DFT results

crystal & symmetry & theory & result \\
\hline
AsF$_6$Rb$_2$Tl & R3, #146 & r²SCAN shifted to the HSE06 gap & RI (long-wavelength limit) 1.62; ion-clamped dielectric constant 2.64; 589 nm refractive index 1.65; zero-frequency electronic birefringence Δn(0) 0.030; birefringence value (Δn) at λ = 589 nm 0.035; ν$_d$ 33 \\
PoRb$_4$Se & P4/mmm, #123 & r²SCAN+rVV10 shifted to the HSE06 gap & RI (long-wavelength limit) 1.90; ion-clamped dielectric constant 3.62; 589 nm refractive index 2.05; zero-frequency electronic birefringence Δn(0) 0.010; birefringence value (Δn) at λ = 589 nm 0.010; direct absorption onset at α = 1 μm⁻¹ 2.62 eV \\
C10H10N4O & Cc & r²SCAN+rVV10 shifted to the HSE06 gap & RI (long-wavelength limit) 1.78; ion-clamped dielectric constant 3.17; 589 nm refractive index 1.84; zero-frequency electronic birefringence Δn(0) 0.105; birefringence value (Δn) at λ = 589 nm 0.131; ν$_d$ 17 \\
ordered TiBr$_{1.5}$Cl$_{1.5}$ & Pm, #6 & r²SCAN+U+rVV10 shifted to the HSE06 gap & RI (long-wavelength limit) 2.02; ion-clamped dielectric constant 4.08; 589 nm refractive index 2.11; zero-frequency electronic birefringence Δn(0) 0.216; birefringence value (Δn) at λ = 589 nm 0.269; direct absorption onset at α = 1 μm⁻¹ 2.52 eV \\
trigonal Rb2LiCoH6 & #164 & r²SCAN shifted to the HSE06 gap & RI (long-wavelength limit) 1.68; ion-clamped dielectric constant 2.82; 589 nm refractive index 1.71; zero-frequency electronic birefringence Δn(0) 0.030; birefringence value (Δn) at λ = 589 nm 0.036; ν$_d$ 34 \\
Ca2RhSbO6 & P21/c & r²SCAN shifted to the HSE06 gap & RI (long-wavelength limit) 2.22; ion-clamped dielectric constant 4.91; 589 nm refractive index 2.34; zero-frequency electronic birefringence Δn(0) 0.018; birefringence value (Δn) at λ = 589 nm 0.029; direct absorption onset at α = 1 μm⁻¹ 2.75 eV \\
Br$_4$Ru & Cmmm, #65 & r²SCAN+rVV10 shifted to the HSE06 gap & RI (long-wavelength limit) 2.86; ion-clamped dielectric constant 8.17; 589 nm refractive index 2.84; zero-frequency electronic birefringence Δn(0) 0.661; birefringence value (Δn) at λ = 589 nm 0.678; direct absorption onset at α = 1 μm⁻¹ 1.59 eV \\
Br$_6$LiTlU & P$\bar{3}$1c, #163 & r²SCAN+U shifted to the HSE06 gap & RI (long-wavelength limit) 1.86; ion-clamped dielectric constant 3.46; 589 nm refractive index 1.92; zero-frequency electronic birefringence Δn(0) 0.002; birefringence value (Δn) at λ = 589 nm 0.002; ν$_d$ 19 \\